Simulation summary

| Crystal | Theory | Shortest adsorbate-to-substrate Ta–Si bond distance [Å] | Shortest adsorbate-to-substrate F–Ta bond distance [Å] | r$_{max}$(Ta–F), adsorbate-internal bonds [Å] |
|---|---|---|---|---|
| TaF$_5$ adspecies on the Si termination of TaSi$_2$(10-12) | rev-vdW-DF2 | 2.80 | 2.25 | 2.02 |